hybrid DFT (HSE06) run on NbRuCo2 [P4/mmm], +1.5% shear strain between [001] and [110] (remark: without LO-TO splitting) finished: highest zone-center phonon frequency = 258 cm⁻¹